Computed values

| formula | case | functional | remark | q for E_VBM ≤ EF ≤ E_CBM in a-InGa3Zn2O8 [e] |
|---|---|---|---|---|
| In_Al defect near the interface between amorphous Al2O3 and the amorphous InGa3Zn2O8 beneath it | 1.3 Å into the amorphous Al2O3 from interface 2, at a site bonded to 4 O | HSE06 | one site in one model; shallow levels aren't counted | 0.00 |